Simulation summary

| Crystal | Symmetry | Theory | Result |
|---|---|---|---|
| C9H17NO2 | P-1 | r²SCAN+rVV10 | mean atoms-in-molecules (AIM) basin volume for C 7.5 Å³; mean atoms-in-molecules (AIM) basin volume for H 6.0 Å³; mean atoms-in-molecules (AIM) basin volume for O 16.2 Å³; mean atoms-in-molecules (AIM) basin volume for N 16.2 Å³ |
| monoclinic CsCaAsO4 | #11 | DFT-r2SCAN | mean atoms-in-molecules (AIM) basin volume for Cs 36.4 Å³; mean atoms-in-molecules (AIM) basin volume for Ca 12.5 Å³; mean atoms-in-molecules (AIM) basin volume for As 7.7 Å³; mean atoms-in-molecules (AIM) basin volume for O 17.7 Å³ |
| orthorhombic BaIrAl | #62 | DFT-r2SCAN | mean atoms-in-molecules (AIM) basin volume for Ba 27.5 Å³; mean atoms-in-molecules (AIM) basin volume for Ir 38.5 Å³; mean atoms-in-molecules (AIM) basin volume for Al 11.7 Å³ |
| CaZn2Br6·6H2O | C2/m | r²SCAN+rVV10 | mean atoms-in-molecules (AIM) basin volume for Ca 12.4 Å³; mean atoms-in-molecules (AIM) basin volume for Zn 13.7 Å³; mean atoms-in-molecules (AIM) basin volume for O 19.9 Å³; mean atoms-in-molecules (AIM) basin volume for H 2.5 Å³; mean atoms-in-molecules (AIM) basin volume for Br 38.4 Å³ |
| ZrPdZn2 | F-43m | DFT-r2SCAN | mean atoms-in-molecules (AIM) basin volume for Zr 13.9 Å³; mean atoms-in-molecules (AIM) basin volume for Pd 20.4 Å³; mean atoms-in-molecules (AIM) basin volume for Zn 14.9 Å³ |
| orthorhombic EuAgIn | #44 | DFT-r2SCAN | mean atoms-in-molecules (AIM) basin volume for Eu 22.3 Å³; mean atoms-in-molecules (AIM) basin volume for Ag 27.2 Å³; mean atoms-in-molecules (AIM) basin volume for In 28.9 Å³ |
| monoclinic VNiSi | #11 | DFT-r2SCAN | mean atoms-in-molecules (AIM) basin volume for V 10.2 Å³; mean atoms-in-molecules (AIM) basin volume for Ni 12.5 Å³; mean atoms-in-molecules (AIM) basin volume for Si 13.8 Å³ |
| HfIr2Al3 | Pmc21 | DFT-r2SCAN | mean atoms-in-molecules (AIM) basin volume for Hf 12.9 Å³; mean atoms-in-molecules (AIM) basin volume for Ir 30.5 Å³; mean atoms-in-molecules (AIM) basin volume for Al 6.7 Å³ |
| orthorhombic La4InSn3 | #25 | DFT-r2SCAN | mean atoms-in-molecules (AIM) basin volume for La 27.3 Å³; mean atoms-in-molecules (AIM) basin volume for In 35.9 Å³; mean atoms-in-molecules (AIM) basin volume for Sn 38.3 Å³ |
| rhombohedral Au2SnBi | #160 | r²SCAN+rVV10 | mean atoms-in-molecules (AIM) basin volume for Au 25.5 Å³; mean atoms-in-molecules (AIM) basin volume for Sn 20.9 Å³; mean atoms-in-molecules (AIM) basin volume for Bi 25.3 Å³ |
| Sr2CaSn5 | Cmcm | DFT-r2SCAN | mean atoms-in-molecules (AIM) basin volume for Sr 20.9 Å³; mean atoms-in-molecules (AIM) basin volume for Ca 16.2 Å³; mean atoms-in-molecules (AIM) basin volume for Sn 37.2 Å³ |
| triclinic Co4Si | #2 | DFT-r2SCAN | mean atoms-in-molecules (AIM) basin volume for Co 10.4 Å³; mean atoms-in-molecules (AIM) basin volume for Si 11.5 Å³ |
| hexagonal Ba2Mg6Si3 | #189 | DFT-r2SCAN | mean atoms-in-molecules (AIM) basin volume for Ba 29.0 Å³; mean atoms-in-molecules (AIM) basin volume for Mg 10.7 Å³; mean atoms-in-molecules (AIM) basin volume for Si 49.2 Å³ |
| orthorhombic Ba3PdAg | #63 | DFT-r2SCAN | mean atoms-in-molecules (AIM) basin volume for Ba 36.6 Å³; mean atoms-in-molecules (AIM) basin volume for Pd 42.8 Å³; mean atoms-in-molecules (AIM) basin volume for Ag 50.1 Å³ |
| rhombohedral BaCa2Mg2Sn2 | #166 | DFT-r2SCAN | mean atoms-in-molecules (AIM) basin volume for Ba 32.9 Å³; mean atoms-in-molecules (AIM) basin volume for Ca 16.4 Å³; mean atoms-in-molecules (AIM) basin volume for Mg 15.4 Å³; mean atoms-in-molecules (AIM) basin volume for Sn 60.8 Å³ |
| tetragonal Hf2RuAu3 | #99 | DFT-r2SCAN | mean atoms-in-molecules (AIM) basin volume for Hf 12.8 Å³; mean atoms-in-molecules (AIM) basin volume for Ru 19.0 Å³; mean atoms-in-molecules (AIM) basin volume for Au 20.7 Å³ |
| orthorhombic ZrCoIn | #51 | DFT-r2SCAN | mean atoms-in-molecules (AIM) basin volume for Zr 15.2 Å³; mean atoms-in-molecules (AIM) basin volume for Co 16.9 Å³; mean atoms-in-molecules (AIM) basin volume for In 21.6 Å³ |
| tetragonal ScPd12Bi3 | #123 | DFT-r2SCAN | mean atoms-in-molecules (AIM) basin volume for Sc 10.0 Å³; mean atoms-in-molecules (AIM) basin volume for Pd 16.9 Å³; mean atoms-in-molecules (AIM) basin volume for Bi 18.7 Å³ |
| tetragonal LaAu3Ga4 | #123 | DFT-r2SCAN | mean atoms-in-molecules (AIM) basin volume for La 22.6 Å³; mean atoms-in-molecules (AIM) basin volume for Au 25.2 Å³; mean atoms-in-molecules (AIM) basin volume for Ga 15.9 Å³ |
| hexagonal Ti6PdBi2 | #189 | DFT-r2SCAN | mean atoms-in-molecules (AIM) basin volume for Ti 13.6 Å³; mean atoms-in-molecules (AIM) basin volume for Pd 26.4 Å³; mean atoms-in-molecules (AIM) basin volume for Bi 31.5 Å³ |
| tetragonal Fe4Ir2AlSi | #115 | DFT-r2SCAN | mean atoms-in-molecules (AIM) basin volume for Fe 10.7 Å³; mean atoms-in-molecules (AIM) basin volume for Ir 20.8 Å³; mean atoms-in-molecules (AIM) basin volume for Al 5.0 Å³; mean atoms-in-molecules (AIM) basin volume for Si 10.5 Å³ |
| tetragonal SrCu4Al2 | #140 | DFT-r2SCAN | mean atoms-in-molecules (AIM) basin volume for Sr 18.4 Å³; mean atoms-in-molecules (AIM) basin volume for Cu 18.0 Å³; mean atoms-in-molecules (AIM) basin volume for Al 11.8 Å³ |
| orthorhombic Ag2PdCl6 | #58 | DFT-r2SCAN | mean atoms-in-molecules (AIM) basin volume for Ag 18.9 Å³; mean atoms-in-molecules (AIM) basin volume for Pd 13.0 Å³; mean atoms-in-molecules (AIM) basin volume for Cl 27.3 Å³ |
| ScPdAs | P21/m | DFT-r2SCAN | mean atoms-in-molecules (AIM) basin volume for Sc 11.0 Å³; mean atoms-in-molecules (AIM) basin volume for Pd 18.8 Å³; mean atoms-in-molecules (AIM) basin volume for As 21.4 Å³ |